[HSE06-D3(BJ)//r²SCAN+rVV10] CdF2(111) slab, ligand transfer F* + TiCl4 → Cl* + TiFCl3, which hands Cl to a top Cd atom (originally bonded to 7 F), 1.50 nm² cell (remark: r2SCAN+rVV10 missed its lab check on barriers; a higher saddle may lie on the way; a more strongly bound state lies off this path): E_a,overall (largest rise from any state to a later one, incl. desorption) = 1.21 eV
[PBEsol ΔSCF on HSE06 geometries] fully strained Si0.75Ge0.25 on Si(001), Si atom (bonded to 3 Si at 2.35 to 2.40 Å; 2.1 Å from the defect's centre; 7.6 Å into the Si from the other interface) at a Si vacancy (charge -1; spin moment 1 μB; 7.5 Å into the Si from the interface) in a stack (remark: atoms' shifts narrowly missed their lab check; one small model of the interface; the mean of any spin-split line; includes a move of the unpaired electrons, which photoemission may not show; the frozen core made Si's shifts 12% too large in test molecules): Si 2p core-level shift relative to the same atom in the defect-free structure = -0.83 eV
[DD-PBE0] amorphous indium gallium zinc oxide (In:Ga:Zn = 1:2:1 in atomic ratio) with interstitial chlorine (remark: a learned potential made the glass; not checked against measurements; a lower hop is often missed; one hop doesn't show how mobile it is): σ(E_a) over sites, lowest single hop of Cl, q = -1 = 0.95 eV
[GGA-PBEsol] polar orthorhombic (Pca21) ZrO2, (011) film at -2% biaxial strain, lowest unconstrained path found for polarization reversal in 32 formula units (remark: not checked against measurements; the path passes a structure below both polar states): energy barrier for polarization reversal = 19.5 meV per formula unit
[r²SCAN+rVV10] clean w-ZnO(10-10), reaction MeOH → OMe* + H* (dissociative adsorption), 1.34 nm² cell (remark: this method missed its lab check on barriers): activation energy with respect to the adsorbed reactant = 0.64 eV, transition-state energy relative to the separated reactants = -0.79 eV, reverse barrier = 0.24 eV
[RPBE on rescaled r²SCAN geometries] WN (Pm-3m), S at a vacancy trap on the W sublattice, S next to 3 W and 3 N, host N displaced off the lattice sites, including the vacancy's formation, S taken from S2 gas, removed W referred to the pure element (remark: not checked against measurements): solution energy without ZPE correction = 2.94 eV, heat of solution with the ZPE correction calculated in r2SCAN = 2.99 eV
[ωB97X-D3(BJ)] transition state for gas-phase addition of N2H4 to RuOF4 to form Ru(NH2NH)(OH)F4, triplet path: interatomic distance R(H-N) of the cleaving bond = 2.26 Å, H–N Mayer BO (bond being broken) = 0.03, forming Ru–N bond length = 2.99 Å, Mayer bond order of the forming Ru-N bond = 0.12, forming H–O bond length = 0.99 Å, Mayer bond order of the forming H-O bond = 0.90
[GGA-PBEsol] Rh (Fm-3m), antimony atoms randomly occupying rhodium lattice sites, 12.0 per 100 lattice sites: g(E_F), electronic density of states per atom at the Fermi level = 1.2 states/(eV atom)
[r²SCAN] a-InGaZnO (In:Ga:Zn = 3:2:1), In atom (with a share of the trapped electrons; neighbours O at 2.11, 2.13 and 2.18 Å; nearest metal In at 2.88 Å; 3.01 Å from the defect) at interstitial H (charge -1; as a hydroxyl; nearest metals Ga at 2.6 Å, In at 2.7 Å, In at 2.8 Å, In at 3.0 Å and In at 3.4 Å) (remark: a learned potential made the glass; it may ionize in a larger cell; metals trap two of the electrons, and in HSE06 such forms are almost never as stable as charge +1): Δn_s in the atomic sphere relative to the same atom without the defect = 0.18
[r²SCAN+rVV10//rev-vdW-DF2] the reaction Ir(C2H4)2(acac)* → Ir(C2H4)(acac)* + C2H4* on Ir(111) precovered with 7.4 O per nm², 1.61 nm² cell, acac: acetylacetonate (remark: the same calculation in rev-vdW-DF2 missed its lab check on clean surfaces' barriers; any barrier to entering the layer is left out): E_a,app (from the gas-phase reactant) = -1.10 eV
[G0W0@ωB97X-D3(BJ)//ωB97X-D3(BJ)] gaseous Si(NMe2)4, name: tetrakis(dimethylamino)silane (remark: not checked against measurements): E_B of occupied level 13 (numbered from the HOMO, degenerate levels grouped) = 21.2 eV, E_B of occupied level 14 (numbered from the HOMO, degenerate levels grouped) = 22.7 eV, E_B of occupied level 15 (numbered from the HOMO, degenerate levels grouped) = 27.2 eV, E_B of occupied level 16 (numbered from the HOMO, degenerate levels grouped) = 27.9 eV
[RPBE on rescaled r²SCAN geometries] an extra B atom in amorphous WSi2, in one cell, at the most stable site, with nearby atoms Si 1.99, Si 2.03, Si 2.04, Si 2.14, W 2.27, W 2.29 Å away, without zero-point energy (remark: not checked against measurements; the glass itself settled at a site, which makes this unsure; a learned potential made the glass): minimum solution energy over sites, per atom, relative to α-rhombohedral B = 0.09 eV
[RPBE//r²SCAN+rVV10] rutile SnO2(110) covered by 4.7 terminal F and 4.7 bridging F atoms per nm², etch step *SnF2 + HCl(g) → *SnF2-Cl + H (on 1 O) (HCl splitting its H-Cl bond), at a site with one Sn that starts bonded to O at 2.02, O at 2.02, O at 2.03, O at 2.03, F at 2.08 and F at 2.08 Å, 1.29 nm² cell (remark: not checked against measurements; sensitive to the slab's thickness): ΔE_rxn from isolated reactants to product = 1.80 eV
[RPBE//rev-vdW-DF2] SiCl4 adsorbed on Si-terminated tetragonal MoSi2(112) precovered with 3.6 (Cp) per nm², 1.65 nm² cell (remark: the same calculation in rev-vdW-DF2 missed its lab check on clean surfaces; the search may have missed a lower arrangement of the layer): adsorption energy E_ads (negative = bound) = 0.25 eV
[harmonic transition-state theory on RPBE//rev-vdW-DF2] SiCl3CH3* → SiCl2CH3* + Cl* on the Ni/Si-terminated NiSi(010) surface (lattice parameters b < a < c) (remark: the reactant is unbound in this method, so this means little): log10 of the forward rate coefficient in s⁻¹ at 200 °C = -0.7, log10 of the forward rate coefficient in s⁻¹ at 300 °C = 1.5, log10 of the forward rate coefficient in s⁻¹ at 400 °C = 3.1
[PBEsol on r²SCAN geometries] Mo(110)–monoclinic HfO2(010)–Mo(110) junction with O added at an areal density of 5.6 nm⁻², Al on Hf's site (3.3 Å into the monoclinic HfO2(010) from the electrode's outer plane; nearest its centre are Al at 0.0 Å, O at 1.8 Å and O at 1.8 Å) in a stack (remark: atoms' shifts narrowly missed their lab check; one small model of the interface; atoms move off their sites): initial-state O 1s BE shift due to the defect for the atom with the lower of 2 distinct values 1.8 Å from its center = -0.20 eV, defect-induced initial-state O 1s binding-energy shift for one atom 1.8 Å from the defect center (higher-valued of 2 site types at that distance) = 0.05 eV, initial-state O 1s BE shift due to the defect for the atom with the lower of 2 distinct values 1.9 Å from its center = -0.15 eV, defect-induced initial-state O 1s binding-energy shift for one atom 1.9 Å from the defect center (higher-valued of 2 site types at that distance) = 0.01 eV, defect-induced initial-state O 1s CLS of a single atom at 2.1 Å from the centre of the defect = -0.30 eV, defect-induced initial-state O 1s CLS of a single atom at 2.8 Å from the centre of the defect = -0.23 eV